Calculated properties

| Formula | Space group | Case | Theory | Remark | Result |
|---|---|---|---|---|---|
| MgAgZn2 | I-4m2 | neutral Zn vacancy (site 1 of 2), 32-atom cell, from the pure elements | HSE06 | doubtful: it includes the strain energy of another functional's geometry | defect formation energy 0.76 eV |
| Ag2AlAsS4 | P1 | neutral interstitial He atom (He_i), 32-atom cell | GGA-PBEsol | - | theoretical widest gap near the Fermi level 1.163 eV; theoretical gap between filled and empty levels 1.163 eV |
| Co2Ag2Cu | C2/m | (001) surface plane, 5.5 Å film | GGA-PBEsol | - | mean distance to the nearest neighbour 2.454 Å; distance between the film's outermost nuclei 4.294 Å; shortest distance between two atoms 2.281 Å |
| Sc6S5 | C2/m | (110) surface plane, 5.2 Å film | HSE06 | - | density of states within about 0.2 eV of the Fermi level 0.511 states/eV per atom |
| V4N2PAs | P-6m2 | - | GGA-PBEsol | - | elastic constant C33 383.1 GPa; elastic constant C44 126.8 GPa; Poisson's ratio (Hill average) 0.298; longitudinal speed of sound in a polycrystal 7.714 km/s; transverse speed of sound in a polycrystal 4.139 km/s; elastic Debye temperature 618.4 K |
| Zr4RhGe | I422 | (100) surface plane, 9.8 Å film | r²SCAN | - | work function 3.18 eV |
| MgSnGe2O6 | R3 | substitutional Ga impurity at the Ge site (GaGe) (site 2 of 2), 1 in 8 | r²SCAN | - | lattice constant a 5.045 Å; lattice constant c 17.63 Å; mean distance from the doped site to its 6 nearest neighbours 1.996 Å; change in volume per atom -9.190 % |
| Cr3Pt3Au2 | Cmmm | - | GGA-PBEsol | not the ground state | Poisson's ratio (Hill average) 0.319; longitudinal speed of sound in a polycrystal 4.100 km/s; transverse speed of sound in a polycrystal 2.115 km/s; elastic Debye temperature 286.1 K |
| NbAu2 | P6/mmm | Ni substituting for Nb, 1 in 9 | r²SCAN | - | lattice constant a 4.658 Å; lattice constant c 2.730 Å; mean distance from the doped site to its 14 nearest neighbours 2.967 Å; change in volume per atom -0.620 % |
| Ta3VN4 | P-6m2 | neutral V vacancy, 32-atom cell, from the pure elements | optB86b-vdW | doubtful: it includes the strain energy of another functional's geometry | defect formation energy 4.28 eV |
| Li2TeF6 | P312 | - | GGA-PBEsol | - | mean electronic relative permittivity 2.638; long-wavelength refractive index (mean over directions) 1.624; birefringence (extraordinary less ordinary index) -0.067 |
| CaYSn2 | P4/mmm | As substituting for Sn, 1 in 16 | HSE06 | - | substitution energy -0.47 eV |
| MnPtCu2 | P4/mmm | - | BEEF-vdW | - | density of states within about 0.4 eV of the Fermi level 0.419 states/eV per atom; spin polarisation near the Fermi level -39.47 %; largest spin moment on one atom 3.844 μB |
| VFeGa | I4mm | (110) surface plane, 6.0 Å film | r2SCAN+rVV10 | - | surface energy 2.21 J/m² |
| InBi3S2SeTe3 | Imm2 | - | MACE-MPA-0 (machine-learned potential) | - | highest zone-centre vibration of the computed cell 203.2 cm⁻¹ |
| Y2NiSi2 | C2/m | - | PET-OMat-S (machine-learned potential) | - | shear modulus (Hill average) 59.70 GPa; Young's modulus (Hill average) 148.5 GPa; Poisson's ratio (Hill average) 0.244; longitudinal speed of sound in a polycrystal 5.864 km/s; transverse speed of sound in a polycrystal 3.414 km/s; elastic Debye temperature 422.8 K |
| Au3SnP7 | P21/m | substitutional Sb impurity at the Sn site (SbSn), 1 in 4 | r2SCAN+rVV10 | - | theoretical gap between filled and empty levels 0.000 eV |
| Pb4SnSe5 | C2/m | (100) surface plane, 6.2 Å film | HSE12 | - | electron affinity 3.81 eV |
| Sc3ZnN | Imma | - | PET-OMAD-S (machine-learned potential) | - | energy of formation -1.08 eV per atom |
| In5GaAs3Sb3 | Cm | neutral In vacancy (site 4 of 5), 36-atom cell, from the pure elements | PET-MAD-S 1.6 (machine-learned potential) | - | defect formation energy 2.97 eV |
| IrCoNi2Al4 | I4mm | neutral antisite Al on the Ir sublattice (AlIr), 32-atom cell | HSE12s | - | density of states within about 0.4 eV of the Fermi level 0.305 states/eV per atom |
| Ba3ZrTa2O9 | P4/mmm | neutral Zr interstitial, 30-atom cell | HISS | - | density of states within about 0.4 eV of the Fermi level 0.194 states/eV per atom |
| Rh5Si3 | Pbam | (010) surface plane, 10.1 Å film | OFR2 | - | density of states within about 0.2 eV of the Fermi level 0.591 states/eV per atom |
| GaGeSe | R-3m | sheet, 1 layer | SCAN+rVV10 | - | electron affinity 4.29 eV |
| Rh3Ga | Pmmn | (100) surface plane, 8.7 Å film | HSE06 | - | density of states within about 0.2 eV of the Fermi level 0.501 states/eV per atom |
| TaRhSi | Pnma | - | HSE06 | doubtful: it includes the strain energy of another functional's geometry | energy of formation -1.04 eV per atom |
| Y4SiPTe2 | P2/m | - | HSE06 | - | elastic Debye temperature 331.5 K |
| B11 TiAu | - | substitutional In impurity at the Ti site (InTi), 1 in 16 | vdW-DF-C09 | doubtful: it includes the strain energy of another functional's geometry | substitution energy 0.99 eV |
| Pb2TiSnO6 | R3 | substitutional Al impurity at the Pb site (AlPb) (site 2 of 2), 1 in 8 | r2SCAN+rVV10 | doubtful: it includes the strain energy of another functional's geometry | substitution energy -1.85 eV |
| YGeBi | Cmcm | (001) surface, 12.4 Å film | GGA-PBEsol | - | surface energy 0.78 J/m² |
| RbLiZnO2 | I-4m2 | (100) surface plane, 5.2 Å film | GGA-PBEsol | - | surface energy 0.85 J/m² |
| Fe4Co3Ni3 | Pm | neutral Fe vacancy (next to 2 Co, 6 Fe and 4 Ni), 40-atom cell, from the pure elements | r2SCAN+rVV10 | doubtful: it includes the strain energy of another functional's geometry | defect formation energy 1.72 eV |